- In2AlGa3P6 in No. 1: SOGGA11 formation energy from the elements -0.38 eV/atom
- Ir2PdLi3 in No. 65: GGA-PBEsol formation energy from the elements 0.05 eV/atom
- BaGe2Br6 in No. 12: rVV10 formation energy from the elements -1.37 eV/atom
- YRhNi in No. 74: r²SCAN formation energy from the elements -0.61 eV/atom